Simulation summary

CaBi in P63/mmc; DFT-r2SCAN; superconducting temperature at other mu star (0.10): 0.34 K; superconducting temperature at other mu star (0.16): 0.00 K
cubic Ti2C; DFT-r2SCAN; superconducting temperature at other mu star (0.10): 0.00 K; superconducting temperature at other mu star (0.16): 0.00 K
1T-TiTe2; DFT-r2SCAN; superconducting temperature at other mu star (0.10): 0.00 K; superconducting temperature at other mu star (0.16): 0.00 K
CrB-type HfNi; DFT-r2SCAN; superconducting temperature at other mu star (0.10): 0.26 K; superconducting temperature at other mu star (0.16): 0.00 K
NbPd2 in Immm; DFT-r2SCAN; superconducting temperature at other mu star (0.10): 0.73 K; superconducting temperature at other mu star (0.16): 0.00 K
BaPdSn3 in I4mm; DFT-r2SCAN; superconducting temperature at other mu star (0.10): 0.24 K; superconducting temperature at other mu star (0.16): 0.00 K
Zr2GaC in R-3m; DFT-r2SCAN; superconducting temperature at other mu star (0.10): 0.35 K; superconducting temperature at other mu star (0.16): 0.00 K
RhPdGe2 in Pmc2_1; DFT-r2SCAN; superconducting temperature at other mu star (0.10): 1.5 K; superconducting temperature at other mu star (0.16): 0.41 K
eta-carbide-type Ti3Zn3O; DFT-r2SCAN; superconducting temperature at other mu star (0.10): 5.1 K; superconducting temperature at other mu star (0.16): 2.0 K
Ni3Sn4 in C2/m; PBEsol with spin–orbit coupling; superconducting temperature at other mu star (0.10): 0.00 K; superconducting temperature at other mu star (0.16): 0.00 K
BaAg2 in P6/mmm; DFT-r2SCAN; superconducting temperature at other mu star (0.10): 0.00 K; superconducting temperature at other mu star (0.16): 0.00 K
YRu4Sn6 in I-42m; DFT-r2SCAN; superconducting temperature at other mu star (0.10): 1.3 K; superconducting temperature at other mu star (0.16): 0.34 K
monoclinic CoGe; DFT-r2SCAN; superconducting temperature at other mu star (0.10): 0.00 K; superconducting temperature at other mu star (0.16): 0.00 K
ScAu3 in Pmmn; DFT-r2SCAN; superconducting temperature at other mu star (0.10): 0.00 K; superconducting temperature at other mu star (0.16): 0.00 K
half-Heusler MgPdSb; DFT-r2SCAN; superconducting temperature at other mu star (0.10): 0.26 K; superconducting temperature at other mu star (0.16): 0.00 K
CaPtIn2 in Cmcm; DFT-r2SCAN; superconducting temperature at other mu star (0.10): 0.00 K; superconducting temperature at other mu star (0.16): 0.00 K
La12Ni6Zn in Im-3; DFT-r2SCAN; superconducting temperature at other mu star (0.10): 5.4 K; superconducting temperature at other mu star (0.16): 3.8 K
HfRuIrIn in F-43m; PBEsol with spin–orbit coupling; superconducting temperature at other mu star (0.10): 0.00 K; superconducting temperature at other mu star (0.16): 0.00 K
CsCl-type CaPd in Pm-3m; DFT-r2SCAN; superconducting temperature at other mu star (0.10): 0.00 K; superconducting temperature at other mu star (0.16): 0.00 K
SrYPt2As2 in P63/mmc; DFT-r2SCAN; superconducting temperature at other mu star (0.10): 0.65 K; superconducting temperature at other mu star (0.16): 0.12 K
Zr5SiSb3 in P63/mcm; PBEsol with spin–orbit coupling; superconducting temperature at other mu star (0.10): 0.00 K; superconducting temperature at other mu star (0.16): 0.00 K
half-Heusler MgNiSb in F-43m; PBEsol with spin–orbit coupling; superconducting temperature at other mu star (0.10): 0.00 K; superconducting temperature at other mu star (0.16): 0.00 K
BiNiSe in P2_13; DFT-r2SCAN; superconducting temperature at other mu star (0.10): 0.00 K; superconducting temperature at other mu star (0.16): 0.00 K
Nb4GaC3 in P6_3/mmc; DFT-r2SCAN; superconducting temperature at other mu star (0.10): 1.3 K; superconducting temperature at other mu star (0.16): 0.20 K